Simulation summary

| Formula | System | Functional | Remark | Result |
|---|---|---|---|---|
| gas-phase dissociation SeH(OEt)⁻ → SeH + OEt⁻ | - | ωB97M-V//ωB97X-D3(BJ) | not checked against measurements | dissociation energy at 0 K 1.09 eV |
| water-solvated [VO(OH)2(H2O)2] complex | trigonal bipyramidal, doublet | B3LYP-D4/C-PCM with no outer waters | - | O-H bond length of the most positive H 0.972 Å; zero-point energy 208.7 kJ/mol; coordination number of V 5 |